Simulation summary

We ran r2SCAN on MgVNi6 [P4/mmm] and found that its V local moment is -0.22 Bohr magnetons.
When C34H28Cl4Cu2N2O8 [P-1, triclinic] is calculated with r²SCAN+rVV10, the shear modulus is 6.0 GPa, the elastic modulus (E) is 15.4 GPa, the transverse contraction ratio is 0.29, the density ρ is 1.71 g/cm³, the B is 11.6 GPa and the Ranganathan–Ostoja-Starzewski anisotropy index is 4.0.
We ran HSE06 on Mn4N3 [I4/mmm] and found that its calculated band gap is 0.00 eV.
When GaTmZn [P63/mmc, hexagonal] is calculated with r2SCAN, the small-sphere absorption in water over the 400–700 nm range is 20 μm²/μm³ and the small-sphere absorption in water over the 700–1350 nm range is 6.0 μm²/μm³.
When Ag2Au2Cu3 [C2/m, monoclinic] is calculated with r2SCAN, the reflectivity at 450 nm is 53 %, the reflectivity at 550 nm is 66 %, the reflectivity at 633 nm is 78 % and the reflectivity at 650 nm is 81 %.
When CuGa4Pd3Y2 [P-4m2, tetragonal] is calculated with r2SCAN, the reflectivity at 450 nm is 45 %, the reflectivity at 550 nm is 61 %, the reflectivity at 633 nm is 72 % and the reflectivity at 650 nm is 73 %.
When C16H19NO3S [P1, triclinic] is calculated with r²SCAN+rVV10, the average QTAIM charge of C is 0.23 e, the average QTAIM charge of H is 0.05 e, the average QTAIM charge of O is -1.19 e, the average QTAIM charge of N is -1.30 e and the average QTAIM charge of S is 0.19 e.
We ran r2SCAN on O6Pb2SbTm [C2/m, monoclinic] (remark: 4f levels left out) and found that its ∂E_g/∂p is -5.5 meV/GPa, its calculated bandgap volume deformation potential α_V is 0.83 eV, its calculated volume deformation potential of the minimum direct band gap is 0.76 eV and its B is 151 GPa.
We ran HSE06 on Ag5Br2F3 [C2/m, monoclinic] and found that its calculated min. direct gap is 1.64 eV and its calculated band gap including spin-orbit coupling is 1.43 eV.
When AgMgZn [Imma, orthorhombic] is calculated with r2SCAN, the n(Ag 4d) per atom summed over filled states is 9.9, the band center ε_4d − E_F of occupied Ag states is -5.38 eV, the n(Zn 3d) per atom summed over filled states is 10 and the band center ε_3d − E_F of occupied Zn states is -7.63 eV.
We ran r2SCAN on Ba2CuAu3As4 [P-4m2] and found that its n(Ba 5p) per atom summed over filled states is 6.0, its band center ε_5p − E_F of occupied Ba states is -13.61 eV, its n(Cu 3d) per atom summed over filled states is 9.8, its band center ε_3d − E_F of occupied Cu states is -2.56 eV, its n(Au 5d) per atom summed over filled states is 9.6 and its band center ε_5d − E_F of occupied Au states is -4.95 eV.
We ran r2SCAN on AlN7O2Si5Sr [P1, triclinic] and found that its C45 is 4.1 GPa, its C46 is -10.5 GPa and its C56 is -30.7 GPa.
We ran r2SCAN on Ag3Ga2Zn3 [C2/m, monoclinic] and found that its n(Ag 4d) per atom summed over filled states is 9.8, its band center ε_4d − E_F of occupied Ag states is -5.46 eV, its n(Zn 3d) per atom summed over filled states is 10, its band center ε_3d − E_F of occupied Zn states is -7.85 eV, its n(Ga 4s) per atom summed over filled states is 1.3 and its band center ε_4s − E_F of occupied Ga states is -6.08 eV.
We ran r²SCAN+rVV10 on CaMnSrTe3 [Cmcm, orthorhombic] and found that its shortest Mn–Te bond length is 2.69 angstrom, its shortest Ca–Te bond length is 3.16 angstrom and its shortest Sr–Te bond length is 3.39 angstrom.
When Br8K3PuRb3 [R-3m, rhombohedral] is calculated with r²SCAN+U, the mean Rb Bader volume is 29.7 Å³, the mean K Bader volume is 22.8 Å³, the mean Pu Bader volume is 25.5 Å³ and the mean Br Bader volume is 46.6 Å³.
When CaMg5Se6 [C2/m] is calculated with HSE06, the calculated band gap is 3.03 eV.